Calculated properties

Li3NpCl8 [R-3m], 237Np Mössbauer spectrum | r²SCAN+rVV10 | isomer shift against NpAl2 (Np): -26 mm/s
IrNiCoV [Pmmm, #47] | r²SCAN with spin–orbit coupling | magnetic anisotropy constant: 2.80 MJ/m³
RbTmP4O12 [P21/c], interstitial Rb, in the growth that favours it most | r²SCAN with HSE06 band edges (remark: further charges may be stable) | formation energy with Fermi level in mid gap: 1.94 eV
C13H8AgF3N2O3S2 [P-1], Cl on F's site, site 2i at 0.33 0.92 0.91, in equilibrium with the phases into which the crystal would decompose | r²SCAN+rVV10 with HSE06 band edges | formation energy with Fermi level at valence band top (charge 0): 0.58 eV
HfCl2 (hafnium dichloride) [P2_1/m, #11] | r²SCAN+rVV10 shifted to the HSE06 gap | direct absorption at 589 nm: 26 per μm
HgCd2O3 [R-3m], Mn on Cd's site, in equilibrium with the phases into which the crystal would decompose | r²SCAN with HSE06 band edges (remark: further charges may be stable) | formation energy with Fermi level in mid gap: -0.38 eV
HfAuGe2 [P4/nmm], 197Au Mössbauer spectrum | r2SCAN meta-GGA | quadrupole splitting (Au): 0.74 mm/s | field gradient Vzz (Au): 6.99 ×10²¹ V/m² | field gradient's asymmetry (Au): 0.00
Cr2ScB6 [P6/mmm, #191] | r²SCAN with spin–orbit coupling | magnetic anisotropy constant: -0.44 MJ/m³ | magnetic anisotropy energy: -0.10 meV per magnetic atom
Cr5FrS8 [C2/m, #12] | r2SCAN meta-GGA | Neel temperature: 135 K | Curie Weiss temperature: 103 K | fastest magnon speed: 6.8 km/s | slowest magnon speed: 3.3 km/s
ZrSe2/BiITe vdW heterojunction | r²SCAN+rVV10 with HSE06 band edges (remark: this method failed a lab check: barrier for holes) | hole barrier from the lower sheet into the upper: 0.210 eV
SrMg3SiN4 [I41/a], Eu on Sr's site, in the growth that favours it most | r²SCAN with HSE06 band edges | formation energy with Fermi level in mid gap: 0.04 eV
ordered Sr1.5Ca0.5Au [C2/m, #12] | r2SCAN meta-GGA | net magnetic moment: 0.01 μB per atom
Ba2IrPtAl4 [Amm2] | r2SCAN meta-GGA | field gradient Vzz (Ir): 26.8 ×10²¹ V/m² | field gradient's asymmetry (Ir): 0.07 | quadrupole coupling size (Ir): 529 MHz | highest NQR line (Ir): 265 MHz | field gradient Vzz (Pt): 23.0 ×10²¹ V/m² | field gradient's asymmetry (Pt): 0.29
SnLa2O2S3 [Pnma, #62], n-type carriers | HSE06 with spin–orbit coupling | Seebeck coefficient at 600 K (doping 1e+18 per cm³): -518 μV/K | Seebeck coefficient at 600 K (doping 1e+19 per cm³): -323 μV/K | Seebeck coefficient at 600 K (doping 1e+20 per cm³): -150 μV/K | Seebeck coefficient at 600 K (doping 1e+21 per cm³): -93 μV/K
Pt3Ho [Pm-3m, #221] | PBE0 | formation energy: -1.17 eV per atom
Pd (001) on an α-silicon nitride-type Si3N4 (10−10) substrate | r²SCAN+rVV10 with HSE06 band edges | electron barrier: 4.31 eV
IrY3B7 [Cmcm, #63] | r2SCAN meta-GGA | field gradient Vzz (Ir): 2.91 ×10²¹ V/m² | field gradient's asymmetry (Ir): 0.80 | quadrupole coupling size (Ir): 57.4 MHz | highest NQR line (Ir): 31.6 MHz
InAuSe2 [C2, #5], 197Au Mössbauer resonance | r²SCAN+rVV10 | quadrupole splitting (Au): -4.67 mm/s | field gradient Vzz (Au): -43.9 ×10²¹ V/m² | field gradient's asymmetry (Au): 0.12
Rb3CaCe3S8 [R-3m] | r²SCAN+rVV10 | mean Bader basin volume (Rb): 28.8 Å³ | mean Bader basin volume (Ca): 13.4 Å³ | mean Bader basin volume (Ce): 19.1 Å³ | mean Bader basin volume (S): 34.7 Å³
K4B10O19H4 [C2/c, #15], K_i, at the chemical potential limit most favorable to the defect | r²SCAN with HSE06 band edges | formation energy with Fermi level in mid gap: 1.82 eV
tetragonal lanthanum oxychloride [P4/nmm, #129], r2SCAN-optimized structure | G0W0@PBE | calculated least direct gap: 6.33 eV
IrCaSr2 [Pnma, #62], 193Ir Mössbauer resonance | r2SCAN meta-GGA | quadrupole splitting (Ir): 0.92 mm/s | field gradient Vzz (Ir): 5.83 ×10²¹ V/m² | field gradient's asymmetry (Ir): 0.34
LaNbIr2Al [I-4m2], 193Ir Mössbauer spectrum | r2SCAN meta-GGA | quadrupole splitting (Ir): 2.90 mm/s | field gradient Vzz (Ir): 18.1 ×10²¹ V/m² | field gradient's asymmetry (Ir): 0.48
PtFe7 [Im-3m, #229] | DFT (PBEsol) | resistivity at 300 K: 4.8 μΩ cm
PtNa4O4 [C2/m, #12] | r2SCAN meta-GGA | calculated least direct gap: 0.37 eV | calculated band gap with spin-orbit coupling: 0.33 eV
α-gallia [R-3c, #167], Al_Ga, at the chemical potential limit most favorable to the defect | r²SCAN with HSE06 band edges | formation energy with Fermi level at valence band top (charge +2): -0.67 eV | formation energy with Fermi level at valence band top (charge +1): -0.64 eV | formation energy with Fermi level at valence band top (charge 0): 0.11 eV
IrMgB [P6_222, #180], 193Ir Mössbauer resonance | r2SCAN meta-GGA | quadrupole splitting (Ir): 4.51 mm/s | field gradient Vzz (Ir): 29.3 ×10²¹ V/m² | field gradient's asymmetry (Ir): 0.05
KCd(NO2)3 [R3] | r2SCAN meta-GGA | hole Frohlich coupling: 9.80
YScO3 (yttrium scandate) [P6_3cm, #185], Sc_i | HSE06 hybrid DFT (remark: further charges may be stable) | transition level below conduction band (+2/+1): 0.86 eV
CeIrGeH [P-6m2] | r2SCAN meta-GGA | field gradient Vzz (Ir): 27.9 ×10²¹ V/m² | field gradient's asymmetry (Ir): 0.00 | quadrupole coupling size (Ir): 550 MHz | highest NQR line (Ir): 275 MHz
YLaSb [P4/nmm, #129] | r²SCAN+rVV10 | field gradient Vzz (La): -4.49 ×10²¹ V/m² | field gradient's asymmetry (La): 0.00 | quadrupole coupling size (La): 22.4 MHz | highest NQR line (La): 4.79 MHz
Bi2AuPtBa [P2_1/m, #11], 197Au Mössbauer resonance | r²SCAN+rVV10 | quadrupole splitting (Au): -0.34 mm/s | field gradient Vzz (Au): -3.06 ×10²¹ V/m² | field gradient's asymmetry (Au): 0.58